First-principles data

[HSE06 hybrid DFT] K5Na2LiSi8 (Pbca): computed smallest direct gap = 2.23 eV
[r2SCAN meta-GGA] Sc2Ga3HO6F (P2/m): computed smallest direct gap = 3.93 eV
[HSE06 hybrid DFT] lithium metaniobate (Pnma): computed smallest direct gap = 4.07 eV, density = 4.68 g cm⁻³ [experiment: LiNbO3 (R3c): smallest direct gap 3.8 eV (single crystal, optical absorption); LiNbO3 (point group 3m, R3c): density 4.7 g/cm³ (single crystal)]
[HSE06 hybrid DFT] RbAuO2 (Pmmm): computed smallest direct gap = 3.35 eV
[r²SCANh] K3NaLuTaO6 (C2): computed smallest direct gap = 5.55 eV, density = 5.70 g cm⁻³
[HSE06 hybrid DFT] ScCrS3 (P6322): computed smallest direct gap = 1.98 eV
[HSE06 hybrid DFT] PdTi3O7 (P21/m): computed smallest direct gap = 3.39 eV, density = 4.02 g cm⁻³, E_compound − E_competing phases = 105 meV per atom
[HSE06 hybrid DFT] NaAu3Hf2O6 (C2/m): computed smallest direct gap = 2.99 eV